{"compound": "ZrHfGe2O8", "space_group": "I-4m2, no. 119", "method": "DFT-r2SCAN", "remark": "signs depend on the cell's orientation", "piezoelectric constant e15 [C/m²]": 0.04, "piezoelectric constant e31 [C/m²]": -0.01}
{"compound": "InSbSe", "space_group": "Cm", "method": "r²SCAN+rVV10 and r²SCAN", "remark": "signs depend on the cell's orientation", "piezoelectric constant e31 [C/m²]": -0.16, "piezoelectric constant e32 [C/m²]": -0.43, "piezoelectric constant e33 [C/m²]": -0.70, "piezoelectric constant e35 [C/m²]": -0.21}
{"compound": "TiFeLaCaO6", "space_group": "Pc, no. 7", "method": "r²SCAN+U and HSE06", "remark": "signs depend on the cell's orientation", "piezoelectric constant e11 [C/m²]": 0.49, "piezoelectric constant e12 [C/m²]": -0.54, "piezoelectric constant e13 [C/m²]": -0.16, "piezoelectric constant e15 [C/m²]": -0.10, "piezoelectric constant e24 [C/m²]": 0.05, "piezoelectric constant e26 [C/m²]": 0.03}
{"compound": "CrAl3S6", "space_group": "R3, no. 146", "method": "r²SCAN and HSE06", "remark": "signs depend on the cell's orientation", "piezoelectric constant e11 [C/m²]": -0.05, "piezoelectric constant e14 [C/m²]": -0.04, "piezoelectric constant e15 [C/m²]": 0.11, "piezoelectric constant e22 [C/m²]": -0.01, "piezoelectric constant e31 [C/m²]": 0.04, "piezoelectric constant e33 [C/m²]": -0.10}
{"compound": "AuBrF6", "space_group": "P2_1, no. 4", "method": "r²SCAN+rVV10 and r²SCAN", "remark": "signs depend on the cell's orientation", "piezoelectric constant e14 [C/m²]": -0.04, "piezoelectric constant e16 [C/m²]": 0.11, "piezoelectric constant e21 [C/m²]": 0.05, "piezoelectric constant e22 [C/m²]": -0.05, "piezoelectric constant e23 [C/m²]": 0.01, "piezoelectric constant e25 [C/m²]": -0.04}
{"compound": "hexagonal barium chloride", "method": "r²SCAN+rVV10 and r²SCAN", "remark": "signs depend on the cell's orientation", "piezoelectric constant e11 [C/m²]": -0.40}
{"compound": "Al2ZnSe3S", "space_group": "P1, no. 1", "method": "DFT-r2SCAN", "remark": "signs depend on the cell's orientation", "piezoelectric constant e31 [C/m²]": 0.00, "piezoelectric constant e32 [C/m²]": -0.01, "piezoelectric constant e33 [C/m²]": 0.00, "piezoelectric constant e34 [C/m²]": 0.01, "piezoelectric constant e35 [C/m²]": -0.01, "piezoelectric constant e36 [C/m²]": -0.11}
{"compound": "MgCu2SiSe2S2", "space_group": "C2, no. 5", "method": "DFT-r2SCAN", "remark": "signs depend on the cell's orientation", "piezoelectric constant e34 [C/m²]": 0.16, "piezoelectric constant e36 [C/m²]": 0.05}
{"compound": "GaInCu2S4", "space_group": "I-42m, no. 121", "method": "DFT-r2SCAN", "remark": "signs depend on the cell's orientation", "piezoelectric constant e14 [C/m²]": -0.24, "piezoelectric constant e36 [C/m²]": -0.11}
{"compound": "Sr3Ga3Ge2NbO14", "space_group": "P321", "method": "DFT-r2SCAN", "remark": "signs depend on the cell's orientation", "piezoelectric constant e11 [C/m²]": -0.36, "piezoelectric constant e14 [C/m²]": 0.01}
{"compound": "LaYO2(O2)", "space_group": "Cm", "method": "DFT-r2SCAN", "remark": "signs depend on the cell's orientation", "piezoelectric constant e31 [C/m²]": 0.13, "piezoelectric constant e32 [C/m²]": 0.11, "piezoelectric constant e33 [C/m²]": -0.16, "piezoelectric constant e35 [C/m²]": -0.14}
{"compound": "Fe3V2Ge2", "space_group": "R3m, no. 160", "method": "DFT-r2SCAN", "remark": "signs depend on the cell's orientation", "piezoelectric constant e15 [C/m²]": 0.80, "piezoelectric constant e22 [C/m²]": 2.02, "piezoelectric constant e31 [C/m²]": 0.74, "piezoelectric constant e33 [C/m²]": -1.17}
{"compound": "chalcopyrite lithium gallium telluride", "space_group": "I-42d, no. 122", "method": "r²SCAN+rVV10 and r²SCAN", "remark": "signs depend on the cell's orientation", "piezoelectric constant e14 [C/m²]": 0.00, "piezoelectric constant e36 [C/m²]": 0.02}
{"compound": "VTaBaO6", "space_group": "P3, no. 143", "method": "DFT-r2SCAN", "remark": "signs depend on the cell's orientation", "piezoelectric constant e11 [C/m²]": -0.19, "piezoelectric constant e14 [C/m²]": -0.08, "piezoelectric constant e15 [C/m²]": 0.19, "piezoelectric constant e22 [C/m²]": 0.38, "piezoelectric constant e31 [C/m²]": 0.33, "piezoelectric constant e33 [C/m²]": 0.35}
{"compound": "quartz-type boron arsenate", "method": "DFT-r2SCAN", "remark": "signs depend on the cell's orientation", "piezoelectric constant e11 [C/m²]": 0.19, "piezoelectric constant e14 [C/m²]": 0.10}
{"compound": "MoTa12O33", "space_group": "C2, no. 5", "method": "DFT-r2SCAN", "remark": "signs depend on the cell's orientation", "piezoelectric constant e34 [C/m²]": 0.02, "piezoelectric constant e36 [C/m²]": -0.03}
{"compound": "CoKO2", "space_group": "I-42d, no. 122", "method": "r²SCAN+U and HSE06", "remark": "signs depend on the cell's orientation", "piezoelectric constant e14 [C/m²]": 0.34, "piezoelectric constant e36 [C/m²]": 2.15}
{"compound": "Sn3CaS4", "space_group": "Pm, no. 6", "method": "r²SCAN+rVV10 and r²SCAN", "remark": "signs depend on the cell's orientation", "piezoelectric constant e11 [C/m²]": -0.87, "piezoelectric constant e12 [C/m²]": 0.07, "piezoelectric constant e13 [C/m²]": 0.08, "piezoelectric constant e15 [C/m²]": -0.57, "piezoelectric constant e24 [C/m²]": -0.66, "piezoelectric constant e26 [C/m²]": -0.34}
{"compound": "TaLaN3", "space_group": "Cm, no. 8", "method": "DFT-r2SCAN", "remark": "signs depend on the cell's orientation", "piezoelectric constant e11 [C/m²]": 3.99, "piezoelectric constant e12 [C/m²]": 1.59, "piezoelectric constant e13 [C/m²]": 1.34, "piezoelectric constant e15 [C/m²]": 0.17, "piezoelectric constant e24 [C/m²]": -0.10, "piezoelectric constant e26 [C/m²]": 0.63}
{"compound": "Tm4Na5Si4O16F", "space_group": "I-4, no. 82", "method": "DFT-r2SCAN", "remark": "signs depend on the cell's orientation", "piezoelectric constant e14 [C/m²]": -0.07, "piezoelectric constant e15 [C/m²]": -0.01, "piezoelectric constant e31 [C/m²]": -0.35, "piezoelectric constant e36 [C/m²]": -0.05}
{"compound": "AgAsO2", "space_group": "C2, no. 5", "method": "DFT-r2SCAN", "remark": "signs depend on the cell's orientation", "piezoelectric constant e14 [C/m²]": -0.11, "piezoelectric constant e16 [C/m²]": -0.06, "piezoelectric constant e21 [C/m²]": -0.08, "piezoelectric constant e22 [C/m²]": -0.70, "piezoelectric constant e23 [C/m²]": -0.11, "piezoelectric constant e25 [C/m²]": -0.04}
{"compound": "AlRhTiMg", "space_group": "F-43m, no. 216", "method": "DFT-r2SCAN", "remark": "signs depend on the cell's orientation", "piezoelectric constant e14 [C/m²]": -0.28}
{"compound": "CdCu2GeSeS3", "space_group": "Cm, no. 8", "method": "DFT-r2SCAN", "remark": "signs depend on the cell's orientation", "piezoelectric constant e11 [C/m²]": 0.02, "piezoelectric constant e12 [C/m²]": -0.01, "piezoelectric constant e13 [C/m²]": -0.02, "piezoelectric constant e15 [C/m²]": 0.25, "piezoelectric constant e24 [C/m²]": -0.20, "piezoelectric constant e26 [C/m²]": -0.02}
{"compound": "Ag2CdSnSeS3", "space_group": "Cm", "method": "r²SCAN+rVV10 and r²SCAN", "remark": "signs depend on the cell's orientation", "piezoelectric constant e31 [C/m²]": 0.28, "piezoelectric constant e32 [C/m²]": -0.31, "piezoelectric constant e33 [C/m²]": -0.02, "piezoelectric constant e35 [C/m²]": 0.01}